DFT results

compound	symmetry	theory	result
AuBiLi2O4	I4/mcm, #140	HSE06	ε_inf 6.67; min ω_opt(Γ) -214 1/cm; wavenumber of the highest vibrational mode at the Brillouin zone center with TO–LO splitting 652 1/cm
(001) ReN3 surface	Pmmn, #59	r2SCAN	γ_surf 0.07 J m-2